Computed values

Compound; Symmetry; Case; Method; Remark; Result
Ru(0001), with a quarter layer of O in hcp hollows (2×2), after adsorbing 23.8 F per nm²; -; 1.01 nm² cell; r2SCAN+rVV10; "a rebuilt layer, which a real surface needn't reach; from a provisional projection"; "average ICOHP(F–Ru) (added F bound to 2 Ru, one or more of which sit over 0.6 Å above it) -2.68 eV; mean ICOBI per F–Ru bond for added F coordinated to 2 Ru and lying more than 0.6 Å below at least one of them 0.29"
the reaction Ta(C2H5)Br4* → Ta(C2H4)Br4* + H* on Al-terminated Al3Ta(110); -; -; rev-vdW-DF2; this method puts whole depositions too far uphill; reaction energy with each species adsorbed separately 0.33 eV
GaN (wurtzite), Ge content 6.25% of cation sites, compensating cation vacancies 2.08% of cation sites; -; cell and ions relaxed to zero stress, single Ga44Ge3N48 SQS cell; HSE06 hybrid DFT; not checked against measurements; "static dielectric constant perpendicular to c at fixed strain 9.43; static relative permittivity εr along c at constant strain 10.39"
4H-SiC; No. 186; interstitial Pt diffusion, path: the lowest for long-range travel within one plane, charge +2; DFT (PBEsol); "a rival form or path lies close; not checked against measurements"; "pressure derivative of the migration barrier, dE_m/dP -0.1 Å³; rate of change of the diffusion barrier with equibiaxial tensile strain in the (001) plane 76 meV/%; lower limit over orientations of the slope of hopping barrier versus tensile strain, uniaxial loading along [100] -17 meV/%; max. dE_m/dε over orientations (uniaxial stress ∥ [100], tensile ε > 0) 124 meV/%"
In-doped polar orthorhombic ZrO2 (Pca2₁) with In on 12.5% of cation sites and charge-compensating vacancies on 3.12% of O sites; -; cell and ions relaxed to zero stress, single Zr28In4O62 SQS cell; r2SCAN+rVV10; not checked against measurements; "bulk modulus (Voigt–Reuss–Hill average) 196 GPa; VRH shear modulus 90 GPa"
amorphous HfSiO4 network; -; reaction Hf-O + NH3 → Hf-NH2 + H-O of one molecule with one Hf-O bond, for a single typical 2.11 Å bond, target Hf 6-fold coordinated by O, leaving O attached to 1 Si and 2 Hf at 92° and 135° to the bond; PBE0-D3(BJ) on r2SCAN+rVV10 geometries; "not checked against measurements; a learned potential made the glass; the search is unsure in glasses with a metal"; energy of the molecular precursor state relative to the gas-phase molecule plus the empty glass -0.40 eV
the gas-phase dissociative electron attachment e⁻ + NMe2 → MeN=CH2 + H⁻; -; parent molecule: dimethylaminyl radical; ωB97M-V//ωB97X-D3(BJ); not checked against measurements; thermodynamic energy threshold E_thr at 0 K 0.69 eV
freestanding HfO2 membrane with (110) faces and 4 cation layers, derived from the centrosymmetric Pbcn polymorph; -; top and bottom surfaces each with 2 H2O added per 39 Å², Miller indices of the 4.9 × 5.7 × 5.2 Å cell; r2SCAN on r2SCAN+rVV10 geometries; the same calculation in r2SCAN+rVV10 missed its lab check; "surface formation energy (mean of both faces, relative to the crystal and free H2O at 0 K) -0.02 J/m²; average adsorption energy E_ads per H2O molecule, referenced to the clean slab (negative if favourable) -1.998 eV"